First-principles data

Task: estimate the HSE result for a sheet of TaMoS2Te2 (space group Pm) (1 layer) (remark: doubtful).
Answer: work function Φ 4.98 eV

Task: estimate the GGA-PBEsol result for the BaPdGe2 (11-20) surface (space group R-3m) (8.6 Å film).
Answer: work function Φ 3.41 eV

Q: What does r2SCAN+SOC give for the YAu2 (001) surface (space group I4/mmm) (4.5 Å film)?
A: The work function Φ is 4.48 eV.

Q: What does DFT-LDA give for the CrGe2 (001) surface (space group Pnma) (4.1 Å film)?
A: The work function Φ is 4.27 eV.

Task: estimate the vdW-DF2 result for the Sr2Ag6Sn (11-20) surface (space group P-3m1) (11.9 Å film).
Answer: work function Φ 4.11 eV

Q: What does GGA-PBEsol give for the L10 CoNi (110) surface (8.6 Å film)?
A: The work function Φ is 4.87 eV.

Q: What does WC give for the Sc2SiSe (010) surface (space group Cmcm) (10.4 Å film)?
A: The work function Φ is 3.63 eV.

Task: estimate the HSEsol result for a (100) film of HfZrCoAs (about 10 Å thick (on the ordered crystal's own axes), with Sb for the outermost As).
Answer: work function Φ 4.21 eV

Q: What does r²SCAN give for the Ti3Cu2Ga (110) surface (space group P4/mmm) (7.9 Å film)?
A: The work function Φ is 3.99 eV.

Task: estimate the optB88-vdW result for the LaZr2Ir2 (100) surface (space group I4/mmm) (9.0 Å film).
Answer: work function Φ 3.84 eV

Q: What does r2SCAN+SOC give for the (001) surface of Ti2Pt3 (space group Cmcm) (6.9 Å film)?
A: The work function Φ is 4.47 eV.

Q: What does HSEsol give for a (0001)-oriented film of HfSi2 (about 11 Å thick)?
A: The work function Φ is 3.53 eV.